Computed values

With GGA-PBEsol, we obtain for a nanosheet of germanium selenide (+0.8% uniaxial strain in its plane, at right angles to a shortest lattice vector) (remark: doubtful) a hole conductivity effective mass (directional harmonic mean) of 1.738 m₀.